Ba3SrAsBiO (Imm2); r2SCAN; formation energy: -1.77 eV/atom
Hf2S3Se (Pm); rVV10; formation energy: -1.59 eV/atom
ScInCdAl (Pmmm); revTPSS (remark: doubtful: it includes the strain energy of another functional's geometry); formation energy: -0.35 eV/atom
Be2Zn3SSe4 (R3m); PBEsol; formation energy: -0.72 eV/atom
ZrInSn2 (P4/mmm); PBEsol; formation energy: -0.21 eV/atom
K2CaTe2 (Ibam); PBEsol+D3(BJ) (remark: doubtful: it includes the strain energy of another functional's geometry); formation energy: -1.14 eV/atom
LaLuS3 (Cmcm); rev-vdW-DF2; formation energy: -2.37 eV/atom
CsYSSe (R3m); MS-B86bl; formation energy: -1.81 eV/atom
Ta4Mo3Pt (Pmmm); MACE-MPA-0 (machine-learned potential); formation energy: -0.30 eV/atom
Mg2Rh (I4/mcm); r2SCAN; formation energy: -0.38 eV/atom
RuNi2Si3 (P4/mmm); r2SCAN; formation energy: -0.37 eV/atom
Mg3CdB8 (P6/mmm); HSE06; formation energy: 0.04 eV/atom
K2Na2HgAs2 (R-3m); LAK; formation energy: -0.45 eV/atom
BaPdAlSi2 (I-4m2); SevenNet-0 (machine-learned potential); formation energy: -0.57 eV/atom
Fe5Rh (C2/m); MACE-MPA-0 (machine-learned potential); formation energy: -0.01 eV/atom
Al4SiGe3O14 (R-3m); MACE-MPA-0 (machine-learned potential); formation energy: -2.26 eV/atom